We ran r2SCAN on a substitutional Hf impurity at the Al site neighboring interstitial H (Hf_Al–H_i) in AlN (q = 0) (remark: such values missed their lab check, which had only other elements) and found that its initial-state Al 2p core-level binding-energy shift relative to the perfect crystal, averaged over 2 atoms 2.3 Å from the defect center is -0.02 eV, its initial-state Al 2p core-level binding-energy shift relative to the perfect crystal, averaged over 2 atoms 2.8 Å from the defect center is 0.13 eV, its initial-state Al 2p core-level binding energy shift relative to the pristine crystal for an atom 3.3 Å from the defect center is 0.04 eV, its initial-state Al 2p core-level binding energy shift relative to the pristine crystal for an atom 3.5 Å from the defect center is -0.03 eV, its initial-state Al 2p core-level binding energy shift relative to the pristine crystal for an atom 4.5 Å from the defect center is -0.22 eV and its initial-state Al 2p core-level binding energy shift relative to the pristine crystal for an atom 4.7 Å from the defect center is -0.16 eV.